Calculated properties

Compound & Case & Method & Shift of the vacuum level by the adsorbate (relative to the adsorbate-free surface) [eV] \\
\hline
hydroxylated monoclinic HfO$_{2}$ (001) facet with 7.6 μ-OH groups per nm² & intact adsorbed SiF4, coverage 0.95 per nm² & r2SCAN on r2SCAN+rVV10 geometries & 0.80 \\